Simulation summary

PBE0-D3(BJ)//ωB97X-D3(BJ) gives gas-phase negative ion formation via e⁻ + FeOBr → FeO + Br⁻ (remark: not checked against measurements; the double hybrid and the other functionals disagree) a thermochemical threshold energy at 0 K of 0.17 eV.